Computed values

LDA (VWN) predicts that ZrScAuGa (space group F-43m) has a density of electronic states g(E) within roughly 0.2 eV on either side of the Fermi level of 1.369 states/eV per atom and a ⟨v_F⟩ of 1.854 10⁵ m/s.